| Crystal | Symmetry | Case | Method | Remark | Result |
|---|---|---|---|---|---|
| splitting of H₂* into 2 H* on RhAl(110) terminated by both Al and Rh, with Cl precoverage of 6.9 per nm² | - | slab cell with a surface area of 1.01 nm² | optB88-vdW//rev-vdW-DF2 | the same calculation in rev-vdW-DF2 missed its lab check on clean surfaces' barriers | activation barrier from the adsorbed reactant 0.10 eV; reverse activation barrier from the separately adsorbed products 0.33 eV; energy of the transition state less that on the clean surface, both relative to the gas 0.21 eV |
| ZrBr₄/SiH₃N(CH₃)₂ thermal ALD of ZrSi₂ on the Si-terminated ZrSi₂(021) surface (axes c < a < b) | - | doses: 10 Pa for 2 s then 100 Pa for 10 s, with 5 s purges | a mean-field microkinetic model on RPBE//rev-vdW-DF2 (worse than guessing on published processes) | this model missed its lab check; some by-products' volatility is assumed; saturation is unsure, as dense layers rebuild the surface; no growth of ZrSi2; that may be false, as this functional puts deposition too far uphill | net Si growth per cycle (400 °C) 0.00 atoms/nm²; net Zr growth per cycle (400 °C) 0.00 atoms/nm² |
| InSb (F-43m) with Ge replacing 6.25% of the In atoms (9.0×10²⁰ cm⁻³) | - | periodically repeated neutral impurity, at the pure host's r2SCAN+rVV10 lattice constants, SOC not included | TASK on r2SCAN geometries | the same calculation in HSE06 missed its lab check | calculated change in the band gap on doping (between the host-like band edges) -0.313 eV |
| VN | P-6m2 | Pt on N's site | optB86b-vdW on r2SCAN geometries | not checked against measurements; may not be converged with the cell's size | solution energy (against bulk Pt and N2) 9.89 eV |
| Nb_3 cluster supported on a WS₂ monolayer | - | lowest-energy structure lying parallel to the surface | r2SCAN+rVV10 | - | shortest Nb-Nb distance within the cluster 2.68 Å; shortest distance to a surface S atom 2.33 Å; net Bader charge on the cluster 2.26 e; net Hirshfeld spin moment on the cluster 0.7 μB; adhesion energy against the free cluster frozen in this shape (positive if bound) 5.47 eV |
| cubic In₃AlAs₄ | P-43m | point defect Ag(Al), ordered phase of the alloy | DFT-HSE06 | - | distance from the Ag atom to its nearest neighbour, As (charge 0) 2.53 Å; displacement of the Ag atom from the lattice site (charge 0) 0.08 Å; distance from the Ag atom to its nearest neighbour, As (charge -1) 2.55 Å; displacement of the Ag atom from the lattice site (charge -1) 0.01 Å; distance from the Ag atom to its nearest neighbour, As (charge -2) 2.55 Å; displacement of the Ag atom from the lattice site (charge -2) 0.01 Å |
| amorphous gallium-zinc oxide (1:2 Ga:Zn) | - | nearest metal to an H on metal at interstitial H (charge -1) | r2SCAN ΔSCF | not checked against measurements; a learned potential made the glass; without the cell's charged background, about 0.2 eV higher per unit of positive charge; some sites include a lasting rearrangement of the glass; most sites probably have a lower form | core-level Zn 2p binding-energy shift (relative to its element's mean in the defect-free film, mean over the 19 sites where it's bonded to 3 O and 1 H) 0.02 eV; core-level Zn 2p binding-energy shift (relative to its element's mean in the defect-free film, mean over the 3 sites where it's bonded to 4 O and 1 H) -0.17 eV |
| zircon-type HfSiO₄ | - | N(O)–Ti(Hf) center, most stable geometry for each charge state | DFT-r2SCAN | not checked against measurements | relaxation volume (charge -1, Fermi level at the valence band top) -2.2 Å³; relaxation volume (charge -1, Fermi level at the conduction band bottom) -6.2 Å³; slope of the formation energy with tensile biaxial strain in the (001) plane (charge -1, Fermi level at the valence band top) 90 meV/%; slope of the formation energy with tensile strain under uniaxial stress along [100] (charge -1, Fermi level at the valence band top, minimum over orientations) 39 meV/%; slope of the formation energy with tensile strain under uniaxial stress along [100] (charge -1, Fermi level at the valence band top, maximum over orientations) 46 meV/% |
| α-quartz SiO₂(0001) covered with geminal silanols at a density of 9.7 nm⁻² | - | band of the antisymmetric deformation of CH3 bonded to Si (6 modes per cell) at the reacting site after the step O-H* + SiMe3(NMe2) → O-SiMe3* + HNMe2, 1.4 nm² per periodic cell | DFT-PBEsol | not checked against measurements; the product may have lower forms; rough, from few k-points | infrared intensity (per cell, summed over both in-plane directions) 4.3 km/mol |
| Si(100)-(2×1), with one H on each dimer atom | - | C atom (in C5H7CuO2; bonded to 3 H and C; one of 2 alike) of the adsorbed product of the step Si-H* + Cu(acac)2 → Si-Cu(acac)* + Hacac, coverage 0.85 per nm² | PBEsol ΔSCF on r2SCAN+rVV10 geometries | its lab check passed, but had no case like this; the product may have lower forms | core-level C 1s binding energy (from the vacuum level of the adsorbate-free surface, calibrated to one measured line) 289.65 eV |
| α-Al₂O₃ | R-3c | Y(Al)–V(O) center, charge +1, spin 1/2, about C1 symmetry, nucleus: Al with 5 O at 1.82 to 1.95 Å, with the most spin | r2SCAN on HSE06 geometries | - | quadrupole coupling eQVzz/h of ²⁷Al 3.22 MHz; net spin on the atom (in its Voronoi cell) 0.242 electrons |
| Si(OH)₂F-OSi(OH)₃ + H2O (aq), TS3 of Si-O cleavage, SiO₂ cluster model | - | 2 further explicit waters, in pure water, associative path; at this point: H transfer | ωB97M-V/SMD//B3LYP-D4 | - | Si-O Wiberg bond order (bond to the leaving group) 0.42; intrinsic atomic orbital charge on the central Si 1.92 e; intrinsic atomic orbital charge on the leaving O -0.93 e |
| wurtzite InN | P6₃mc | point defect Rh(In) | DFT-r2SCAN | - | distance from the Rh atom to its nearest neighbour, N (charge +2) 1.94 Å; displacement of the Rh atom from the lattice site (charge +2) 0.03 Å |
| adsorbed Ta(CH₃O)₃ on Al-terminated Al₃Ta(110) carrying 10.8 pre-adsorbed O per nm² | - | slab cell with a surface area of 1.4 nm² | optB88-vdW//rev-vdW-DF2 | the same calculation in rev-vdW-DF2 missed its lab check on clean surfaces; the surface itself rearranges; the layer rearranges into a lower form than its reference | formation energy (against Ta(s), CH4(g), H2O(g) and H2(g)) -2.32 eV; change in adsorption energy from the clean surface (positive if weaker) -1.60 eV |
| the reaction SiCl* → Cl* + Si* on Ni-terminated δ-Ni2Si(100) (axes b < a < c) precovered with 3.8 SiCl per nm² | - | 1.05 nm² cell | RPBE//rev-vdW-DF2 | - | activation barrier from the adsorbed reactant 0.73 eV; reverse activation barrier from the separately adsorbed products 0.66 eV |
| cubic AuAl₂ | Fm-3m | vacancy-mediated migration of germanium, Al sublattice, paired with V_Al, rich limits at the elemental references or the onset of spontaneous vacancy formation, other compounds not considered | optB86b-vdW on r2SCAN geometries | the same calculation in r2SCAN missed its lab check; diffusion in real samples may be far faster | activation energy of diffusion with equilibrium vacancies (Au-rich) 1.74 eV; activation energy of diffusion with equilibrium vacancies (Al-rich) 2.40 eV |
| monoclinic Ga₂O₃ | - | Hf(Ga)–V(Ga) center, Ga sites with 4 O ligands, mean bond length 1.84 Å, and 4 O ligands, mean bond length 1.84 Å, net spin moment 2 μB when the charge is 0 and 1 μB when it is -1 | HISS | it has rearranged away from the named sites; one charge is never the lowest (negative U); the host also self-traps holes; such barriers missed their lab check, and real ones can be far lower | Marcus capture barrier (hole capture at charge -1) 0.23 eV |
| 4H-SiC | - | Mg(Si)–N(C) center, 4H polytype, charge 0, spin 1/2, on the hexagonal site of C and the quasi-cubic site of Si, about C1 symmetry, nucleus: Si with 4 C at 1.85 to 1.89 Å, 1.85 Å from the atom with the most spin | r2SCAN on HSE06 geometries | the isotropic part lacks core polarization | isotropic ²⁹Si hyperfine coupling a 26.3 MHz; axial ²⁹Si hyperfine coupling b (A∥ = a + 2b) 0.57 MHz |
| anatase-phase TiO₂ with 1 Ti replaced by Zn and 2 O replaced by F in a cell of 16 formula units | - | lowest in energy of the arrangements tried, relaxed to σ_ij = 0, P-4m2 space group, indexed on the ideal anatase cell with a ≤ b | DFT-PBEsol | the same calculation in PBEsol on the r2SCAN+rVV10 structure missed its lab check | optical permittivity along a 6.34; optical permittivity along b 6.34; optical permittivity along c 6.03 |
| amorphous mixed oxide of indium, gallium and zinc in the atomic proportions 2:1:3 | - | O atom (of a hydroxyl; neighbours Zn at 2.06 Å (which has 4 O), In at 2.08 Å (5 O), Zn at 2.14 Å (5 O); H at 1.037 Å; 1.04 Å from the defect) at interstitial H (charge +1; as a hydroxyl; nearest metals In at 2.4 Å, Zn at 2.4 Å, Zn at 2.5 Å, Zn at 2.6 Å and Zn at 2.7 Å) | HSE06 ΔSCF on r2SCAN geometries | a learned potential made the glass; without the cell's charged background, about 0.2 eV higher per unit of positive charge | core-level O 1s binding-energy shift (relative to its element's mean in the defect-free film) 1.06 eV |
| amorphous Si₂N₂O with NH₂, OH and NH surface densities of 1.7, 3.4 and 3.4 nm⁻², respectively | - | etch step (*N)(*O)2Si(NH2) + HF(g) → (*N)(*O)2SiF + NH3(g) (HF replacing NH2), cleavage of the 1.71 Å bond of the Si initially coordinated by O at 1.63 and 1.64 Å and N at 1.71 and 1.72 Å, cell area 1.18 nm² | rev-vdW-DF2//r2SCAN+rVV10 | not checked against measurements; its edge-sharing tetrahedra may be unusually reactive; one patch of a glass that a learned potential made; one site of one small amorphous model; the surface is metastable, as it has a lower form | reaction energy (from the separated reactants to the separated products) -0.83 eV; reaction energy (from the separated reactants to the adsorbed products, before desorption) -1.35 eV; desorption energy of the gaseous product 0.52 eV |
| O dangling bond (backed by one Si) with added F near the interface of SiO2 on the polar faces of 4H-SiC | - | a-SiO₂, 3.3 Å from interface 1 with the Si-terminated (0001) face of 4H-SiC | DFT-r2SCAN | one site in one model; a lower structure may be missing; the passivant doesn't stay bonded at the defect; the defect moves or rebonds away from this site; its depth differs with its charge; the same calculation in HSE06 missed its lab check | transition level above valence band of 4H-SiC (-1/-2) 2.54 eV |
| gaseous Nb(O)HEt2 | - | name: diethylhydridooxoniobium | binary-encounter-Bethe (BEB) theory on G0W0 levels//ωB97X-D3(BJ) | not checked against measurements | total electron-impact ionization cross section at 10 eV 0.225 Å²; total electron-impact ionization cross section at 12 eV 1.10 Å²; total electron-impact ionization cross section at 15 eV 3.30 Å²; total electron-impact ionization cross section at 20 eV 7.71 Å²; total electron-impact ionization cross section at 30 eV 13.8 Å²; total electron-impact ionization cross section at 50 eV 18.6 Å² |
| amorphous indium-zinc oxide (1:5 In:Zn) | - | O atom (bonded to 1 In and 3 Zn; 2.86 Å from the defect) at interstitial H (charge -1; as a hydroxyl; nearest metals Zn at 2.3 Å, Zn at 2.3 Å, Zn at 2.5 Å, Zn at 2.5 Å and In at 2.6 Å) | DFT-r2SCAN | not checked against measurements; a learned potential made the glass; it may ionize in a larger cell; metals trap two of the electrons, and in HSE06 such forms are almost never as stable as charge +1; without the cell's charged background, about 0.2 eV higher per unit of positive charge; with the core hole its sign may differ | initial-state O 1s binding-energy shift (relative to its element's mean in the defect-free film) -0.17 eV; initial-state O 1s binding-energy shift (relative to the same atom without the defect) -0.20 eV |
| amorphous mixed oxide of indium, gallium and zinc in the atomic proportions 2:1:1 | - | hydroxyl's O at an O vacancy holding two H (charge +2) | HSE06 ΔSCF on r2SCAN geometries | a learned potential made the glass; some sites include a lasting rearrangement of the glass | scatter (1σ) of the core-level O 1s binding-energy shift (over 8 sites) 0.37 eV |
| interstitial Cl in amorphous In-Ga-Zn oxide (In:Ga:Zn = 4:1:1) | - | at a site where it rests at charge -1 as a chloride ion, with Cl bonded to In at 2.60 Å, In at 2.77 Å, In at 2.85 Å, In at 2.87 Å, Fermi level at the conduction band minimum, against ½Cl2 | DFT-r2SCAN | a learned potential made the glass; not checked against measurements; one site in one model | formation energy (charge -1) -0.52 eV |
| bond-breaking step H₂O* → OH* + hydrogen adatom on iridium (111) with a preadsorbed CH₂CHCH₂ density of 2.9 nm⁻² | - | slab cell with a surface area of 1.03 nm² | RPBE//rev-vdW-DF2 | - | activation barrier from the adsorbed reactant 0.92 eV; reverse activation barrier from the separately adsorbed products 0.53 eV |
| low-density a-InGaZnO₄ (ρ = 5.24 g/cm³) | - | In atom (with a share of the trapped electrons; neighbours O at 2.16, 2.29, 2.30 and 2.50 Å; nearest metal In at 2.84 Å; 1.77 Å from the defect) at an O vacancy holding one H (charge -1; as H on metal; the missing O was bonded to 2 In and 1 Zn; nearest metals In at 1.5 Å, In at 1.8 Å, Zn at 2.1 Å, Ga at 3.3 Å and Zn at 3.5 Å) | LAK on r2SCAN geometries | such values missed their lab check, which had only other elements; a learned potential made the glass; it may ionize in a larger cell; metals trap two of the electrons, and in HSE06 such forms are almost never as stable as charge +1 | quadrupole coupling C_Q of ¹¹⁵In -391 MHz; field-gradient asymmetry η 0.67 |
| atomic H adsorbed on Ru/Si-terminated CsCl-type RuSi(110) precovered with 14.4 H per nm² | - | slab cell with a surface area of 0.97 nm² | rev-vdW-DF2 | - | net Bader charge on the adsorbate -0.15 e; work function change on adsorption -0.12 eV; highest harmonic wavenumber of the adsorbate 1859 cm-1 |
| a single Na adatom on monolayer MoS2 | - | - | HSE06//r2SCAN+rVV10 | the same calculation in r2SCAN+rVV10 missed its lab check on barriers; the program warned about an electronic state | hopping diffusion barrier in the easiest direction 0.112 eV |
| antipolar orthorhombic (Pbca) Hf0.5Zr0.5O2 with La on 6.25% of the cation sites and W on 3.12% of the cation sites | - | stress-free, one quasi-random Zr15Hf14La2WO64 cell | DFT-PBEsol | not checked against measurements | shortest edge of the pseudocubic cell 5.047 Å; middle edge of the pseudocubic cell 5.096 Å; longest edge of the pseudocubic cell 5.254 Å |
| Ge vacancy near the GeO₂/Ge(001) interface | - | 7.9 Å into the Ge from interface 1, Ge coordination 4 | DFT-HSE06 | one site in one model | net spin moment (charge state -3) 1 μB; shortest distance across the vacancy, Ge-Ge (charge state -3) 3.07 Å; largest Hirshfeld spin of one atom, on Ge (charge state -3) 0.18 μB |